Computed values

O atom in an interstitial site at the Σ5 (210) symmetric tilt grain boundary with tilt axis [001] in fluorite NiSi2, 1 solute atom per 1.30 nm² by GGA-PBEsol (remark: not checked against measurements) => energy of the solute at its most stable segregation site minus that at an interstitial site in bulk NiSi2 -1.73 eV